{"compound": "IrO₂", "space_group": "P4₂/mnm", "system": "solute Sb atoms, Δμ_i ≤ 0 and vacancy E_f ≥ 0 as the only bounds on the rich limits, no limits from other compounds", "method": "optB86b-vdW on r2SCAN geometries", "remark": "the same calculation in r2SCAN missed its lab check; this route is in doubt", "equilibrium activation energy of diffusion by Ir vacancies, from its most stable site (Ir-rich) [eV]": 7.47, "equilibrium activation energy of diffusion by Ir vacancies, from its most stable site (O-rich) [eV]": 4.64}